Simulation summary

Compound; Space group; Case; Theory; Remark; Result
BST50; P4mm; biaxial ε∥ = +1.5%, (001) plane; optB88-vdW; doubtful: the cell isn't fully relaxed; electron effective mass 0.62 electron masses
CoIr; P-3m1; -; DFT-PBEsol; -; "density 16.68 g/cm³; mean distance to the nearest neighbour 2.489 Å; lattice constant a 2.647 Å; lattice constant c 8.242 Å; mean distance from the Co site to its 12 nearest neighbours 2.568 Å"
Au3Li; Pm-3m; -; DFT-PBE; doubtful; "density of states within about 0.2 eV of the Fermi level 0.306 states/eV per atom; mean Fermi velocity 7.384 10⁵ m/s"
Co5NbTa2Ti2; P4/mmm; biaxial ε∥ = +3%, (110) plane; PET-OMAD-S (machine-learned potential); -; "energy relative to the unstrained cell 14.07 meV/atom; mean in-plane stress, positive in tension 5.266 GPa"
W2SSe3; P-3m1; -; DFT-r2SCAN; -; calculated band gap 0.8 eV
magnesium metavanadate; C2/m; -; DFT (LDA); -; hole mass (harmonic mean over directions) 3.318 m_e
manganese telluride; P6_3/mmc; strained +1.12% in shear between [0001] and [11-20]; MACE-MPA-0 (machine-learned potential); -; "energy relative to the unstrained cell 0.234 meV/atom; shear stress 0.280 GPa"
Al2MgS2Se2; R-3m; -2.4% biaxial strain in (0001), no Poisson relaxation; MACE-MPA-0+D3(BJ) (machine-learned potential); -; lowest optical phonon at the zone centre (negative if imaginary) 44.11 cm⁻¹
Hg6SSe4Te; P3m1; -; Stillinger-Weber (force field); -; bulk modulus 51 GPa
Ag3Cu3Sb2; Pmm2; -; PBE+SOC; -; density of states within about 0.2 eV of the Fermi level 0.259 states/eV per atom
AlO6TiY2; P4/mmm; -; SevenNet-l3i5 (machine-learned potential); -; volume 11 Å³ per atom
LaAgO2; P-6m2; -4.5% biaxial strain in the (0001) plane; PW91; -; calculated band gap 0.0 eV
NbTa2W3; Cmmm; +2% biaxial strain in (001), no Poisson relaxation; DFT-r2SCAN; -; "mean distance to the nearest neighbour 2.798 Å; shortest distance from Ta to its first shell of neighbours 2.795 Å; longest distance from Ta to its first shell of neighbours 2.864 Å"
Si3GeO8; C2; -; DFT-PBEsol; -; volume 15 Å³ per atom
AgCuGa2Se4; I-4; -0.75% uniaxial strain along [110]; DFT-PBEsol; -; "energy relative to the unstrained cell 0.277 meV/atom; uniaxial stress, positive in tension -0.512 GPa"
CaCl6PbSn; P312; -; DFT-PBEsol; doubtful; "mean electronic relative permittivity 3.933; long-wavelength refractive index (mean over directions) 1.983"
rhombohedral germanium telluride; -; biaxial ε∥ = -1.6%, (10-10) plane; DFT-PBEsol; -; "energy relative to the unstrained cell 1.910 meV/atom; mean in-plane stress, positive in tension -0.803 GPa"
AuGaSeTe; Cc; -; DFT-PBEsol; -; mean distance from the Au site to its 4 nearest neighbours 2.640 Å
ordered Ge0.5Si2.5N4; Pm; biaxial ε∥ = +1.5%, (001) plane; GFN1-xTB (tight binding); -; volume 12 Å³ per atom
BaCuF6Ga; P312; -; PET-MAD-S 1.6 (machine-learned potential); -; formation energy -3.0 eV per atom
Cd3BiO8; R-3m; -; MACE-MPA-0 (machine-learned potential); -; bulk modulus 25 GPa
MoSi2-type CuHf2; -; +2.4% uniaxial strain parallel to [001]; DFT-PBEsol; without LO-TO splitting; highest zone-center phonon 157 cm⁻¹
C6HfSi5; P3m1; -; DFT-PBEsol; without LO-TO splitting; highest zone-center phonon 900 cm⁻¹
cubic LAO; -; biaxial ε∥ = -2%, (001) plane; PET-MAD-S 1.6 (machine-learned potential); -; "energy relative to the unstrained cell 10.93 meV/atom; mean in-plane stress, positive in tension -8.498 GPa"